Computed values

crystal	case	theory	remark	result
amorphous Si3N4, surface groups: 4.3 NH2/nm² + 4.3 NH/nm²	reaction N-H* + Ru(EtCp)2 → N-Ru(EtCp)* + EtCpH (Ru(EtCp)2 = bis(ethylcyclopentadienyl)ruthenium) at a full inhibitor layer of CF3COOH (bound by CF3COOH + NH2* → C2O2F3* + NH3; 3.4 per nm²), less one molecule per cell,, 1.16 nm² cell	r2SCAN+rVV10	one patch of a glass that a learned potential made; the slab has a lower form	reacting H-C distance at the transition state 1.33 Å; reacting Ru-N distance at the transition state 2.19 Å; reacting N-H distance at the transition state 1.34 Å; reacting Ru-C distance at the transition state (shortest of 5) 2.14 Å; reacting Ru-C distance at the transition state (longest of 5) 2.91 Å
non-crystalline SiO2 with 4.1 surface OH groups per square nanometer	reaction O-H* + AlMe3 → O-AlMe2* + CH4 (AlMe3 = trimethylaluminium) at a full inhibitor layer of bis(dimethylamino)dimethylsilane (bound by SiMe2(NMe2)2 + H* → SiC4H12N* + C2H7N; 2.1 per nm²), 1.45 nm² cell	r2SCAN+rVV10	one patch of a glass that a learned potential made; the slab has a lower form	reacting H-C distance at the transition state 1.58 Å; reacting Al-O distance at the transition state 1.96 Å; reacting O-H distance at the transition state 1.12 Å; reacting Al-C distance at the transition state 2.07 Å
non-crystalline TiO2 with 4.1 surface OH groups per square nanometer	reaction O-H* + Ru(EtCp)2 → O-Ru(EtCp)* + EtCpH (Ru(EtCp)2 = bis(ethylcyclopentadienyl)ruthenium) at a full inhibitor layer of pyridine (bound by pyridine + H* → C5H6N*; 1.4 per nm²), less one molecule per cell,, 1.46 nm² cell	r2SCAN+rVV10	one patch of a glass that a learned potential made	reacting H-C distance at the transition state 1.36 Å; reacting Ru-O distance at the transition state (shorter of two) 2.14 Å; reacting Ru-O distance at the transition state (longer of two) 2.17 Å; reacting O-H distance at the transition state 1.29 Å; reacting Ru-C distance at the transition state (shortest of 5) 2.45 Å; reacting Ru-C distance at the transition state (longest of 5) 3.70 Å
pristine W(110)	reaction [C4H9O3P]H* + HfCp2Me2 → [C4H9O3P]Hf(C5H5)2Me* + CH4 (HfCp2Me2 = bis(cyclopentadienyl)dimethylhafnium) at a full inhibitor layer of butylphosphonic acid (bound by BuPO3H2 → PC4H10O3* + ½ H2; 5.4 per nm²), less one molecule per cell,, 1.48 nm² cell	r2SCAN+rVV10	the reference layer relaxed to a lower form	reacting H-C distance at the transition state 1.09 Å; reacting Hf-O distance at the transition state 2.84 Å; reacting O-H distance at the transition state 2.65 Å; reacting Hf-C distance at the transition state 3.64 Å
non-crystalline Ta2O5 with 4.7 surface OH groups per square nanometer	reaction O-H* + Ru(tmm)(CO)3 → O-Ru(CO)3(tmm·H)* (Ru(tmm)(CO)3 = tricarbonyl(trimethylenemethane)ruthenium) at a full inhibitor layer of (dimethylamino)trimethylsilane (bound by SiMe3(NMe2) + H* → SiC3H9* + C2H7N; 3.9 per nm²), less one molecule per cell,, 1.27 nm² cell	r2SCAN+rVV10	one patch of a glass that a learned potential made; the slab has a lower form	reacting H-C distance at the transition state 1.22 Å; reacting Ru-O distance at the transition state 3.01 Å; reacting O-H distance at the transition state 1.61 Å; reacting Ru-C distance at the transition state 2.46 Å
pristine Ru(0001)	reaction [C6H17NSi2]H* + Ru(EtCp)2 → [C6H17NSi2]Ru(EtCp)* + EtCpH (Ru(EtCp)2 = bis(ethylcyclopentadienyl)ruthenium) at a full inhibitor layer of hexamethyldisilazane (bound by SiMe3(NHSiMe3) → Si2C6H18N* + ½ H2; 1.9 per nm²), less one molecule per cell,, 1.57 nm² cell	r2SCAN+rVV10	other bonds change too	reacting H-C distance at the transition state 1.31 Å; reacting Ru-N distance at the transition state 2.19 Å; reacting N-H distance at the transition state 1.43 Å; reacting Ru-C distance at the transition state (shortest of 5) 2.15 Å; reacting Ru-C distance at the transition state (longest of 5) 3.24 Å
amorphous Al2O3 with 7.2 OH per nm²	reaction O-H* + Ru(tmm)(CO)3 → O-Ru(CO)3(tmm·H)* (Ru(tmm)(CO)3 = tricarbonyl(trimethylenemethane)ruthenium) at a full inhibitor layer of (dimethylamino)trimethylsilane (bound by SiMe3(NMe2) + H* → SiC3H9* + C2H7N; 2.7 per nm²), less one molecule per cell,, 1.11 nm² cell	r2SCAN+rVV10	one patch of a glass that a learned potential made; the slab has a lower form	reacting H-C distance at the transition state 2.24 Å; reacting Ru-O distance at the transition state 2.82 Å; reacting O-H distance at the transition state (shortest of 3) 0.96 Å; reacting O-H distance at the transition state (longest of 3) 2.71 Å; reacting Ru-C distance at the transition state 3.21 Å
non-crystalline HfO2 with 6.7 surface OH groups per square nanometer	reaction O-H* + Hf(MeCp)2Me(OMe) → O-Hf(MeCp)2(OMe)* + CH4 (Hf(MeCp)2Me(OMe) = methoxo(methyl)bis(methylcyclopentadienyl)hafnium) at a full inhibitor layer of bis(dimethylamino)dimethylsilane (bound by SiMe2(NMe2)2 + H* → SiC4H12N* + C2H7N; 1.7 per nm²), 1.19 nm² cell	r2SCAN+rVV10	a surface atom is drawn up, over an unknown barrier; an unconfirmed saddle; one patch of a glass that a learned potential made	reacting H-C distance at the transition state 1.44 Å; reacting Hf-O distance at the transition state 2.33 Å; reacting O-H distance at the transition state 1.18 Å; reacting Hf-C distance at the transition state 2.47 Å
pristine Cu(111)	reaction [C4H9O3P]H* + Hf(MeCp)2Me(OMe) → [C4H9O3P]Hf(MeCp)2(OMe)* + CH4 (Hf(MeCp)2Me(OMe) = methoxo(methyl)bis(methylcyclopentadienyl)hafnium) at a full inhibitor layer of butylphosphonic acid (bound by BuPO3H2 → PC4H10O3* + ½ H2; 5.4 per nm²), less one molecule per cell,, 1.48 nm² cell	r2SCAN+rVV10	the reference layer relaxed to a lower form	reacting H-C distance at the transition state 1.30 Å; reacting Hf-O distance at the transition state 3.57 Å; reacting O-H distance at the transition state 1.29 Å; reacting Hf-C distance at the transition state 2.45 Å
W native oxide, modeled as a-WO3 with 4.1 OH/nm²	reaction O-H* + Ru(EtCp)2 → O-Ru(EtCp)* + EtCpH (Ru(EtCp)2 = bis(ethylcyclopentadienyl)ruthenium) at a full inhibitor layer of (dimethylamino)trimethylsilane (bound by SiMe3(NMe2) + H* → SiC3H9* + C2H7N; 2.7 per nm²), 1.46 nm² cell	r2SCAN+rVV10	an unconfirmed saddle; one patch of a glass that a learned potential made	reacting H-C distance at the transition state 1.09 Å; reacting Ru-O distance at the transition state 2.27 Å; reacting O-H distance at the transition state 2.49 Å; reacting Ru-C distance at the transition state (shortest of 5) 2.17 Å; reacting Ru-C distance at the transition state (longest of 5) 2.90 Å
hydroxylated monoclinic ZrO2(-111) facet bearing 4.5 bridging OH groups per square nanometer	reaction O-H* + Ru(tmm)(CO)3 → O-Ru(CO)3(tmm·H)* (Ru(tmm)(CO)3 = tricarbonyl(trimethylenemethane)ruthenium) at a full inhibitor layer of bis(dimethylamino)dimethylsilane (bound by SiMe2(NMe2)2 + H* → SiC4H12N* + C2H7N; 2.3 per nm²), less one molecule per cell,, 1.33 nm² cell	r2SCAN+rVV10	-	reacting H-C distance at the transition state 1.37 Å; reacting Ru-O distance at the transition state 2.15 Å; reacting O-H distance at the transition state 1.25 Å; reacting Ru-C distance at the transition state 3.24 Å
native copper oxide modeled as Cu2O(100) with 5.6 bridging OH nm⁻²	reaction O-H* + Ru(tmm)(CO)3 → O-Ru(CO)3(tmm·H)* (Ru(tmm)(CO)3 = tricarbonyl(trimethylenemethane)ruthenium) at a full inhibitor layer of (dimethylamino)trimethylsilane (bound by SiMe3(NMe2) + H* → SiC3H9* + C2H7N; 2.8 per nm²), less one molecule per cell,, 1.43 nm² cell	r2SCAN+rVV10	-	reacting H-C distance at the transition state 1.43 Å; reacting Ru-O distance at the transition state 2.26 Å; reacting O-H distance at the transition state 1.17 Å; reacting Ru-C distance at the transition state 3.21 Å